DFT results

DFT-PBEsol predicts that Au12Ge (Im-3) (remark: doubtful) has a density of states within about 0.4 eV of the Fermi level of 0.361 states/eV per atom.
DFT (r2SCAN) predicts that FeGaNi6 (P4/mmm) has a density of states within about 0.4 eV of the Fermi level of 0.565 states/eV per atom, a spin polarisation near the Fermi level of -45.90 % and a largest spin moment on one atom of 3.130 μB.
optB86b-vdW gives MgWPt2 (P4/mmm) a density of states within about 0.4 eV of the Fermi level of 0.509 states/eV per atom.
DFT (LDA) predicts that the point defect Ge_Ti in C15 Co2Ti (25% Ge-doped) has a density of states within about 0.4 eV of the Fermi level of 1.329 states/eV per atom.